GeSSe, sheet, -1.5% biaxial strain in its plane by LAK -> mean in-plane stress, positive in tension -1.846 N/m